Formula	System	Theory	Remark	Log10 of the net rate per site in s⁻¹, ignoring competing reactions (150 °C)	Log10 of the net rate per site in s⁻¹, ignoring competing reactions (250 °C)	Log10 of the net rate per site in s⁻¹, ignoring competing reactions (350 °C)
amorphous SiO2 surface bearing 4.1 OH groups per nm²	reaction O-H* + Ru(EtCp)2 → O-Ru(EtCp)* + EtCpH (Ru(EtCp)2 = bis(ethylcyclopentadienyl)ruthenium) at a full inhibitor layer of butanoic acid (bound by nPrCOOH + OH* → C4H7O2* + H2O; 3.4 per nm²), less one molecule per cell,, in-plane cell area 1.45 nm², pressure of the gas 10 Pa	transition-state theory on r²SCAN+rVV10	not checked against measurements; an unconfirmed saddle; one patch of a glass that a learned potential made; the separated products may be too high; the slab has a lower form; with estimated vibrations	-18.6	-15.5	-13.5
amorphous Si3N4, surface groups: 4.3 NH2/nm² + 4.3 NH/nm²	reaction N-[C4H8O]* + Mo(NtBu)2(NMe2)2 → N-Mo(NtBu)2(NMe2)* + [C4H8O]NMe2* (Mo(NtBu)2(NMe2)2 = bis(tert-butylimido)bis(dimethylamido)molybdenum) at a full inhibitor layer of butanal (bound by butanal → C4H8O*; 0.9 per nm²), in-plane cell area 1.16 nm², pressure of the gas 10 Pa	transition-state theory on r²SCAN+rVV10	not checked against measurements; crowded by its periodic images; from a constrained structure, not a true saddle; its edge-sharing tetrahedra may be unusually reactive; one patch of a glass that a learned potential made; the final products' energy is unknown; the slab has a lower form; with estimated vibrations	-53.3	-44.0	-37.6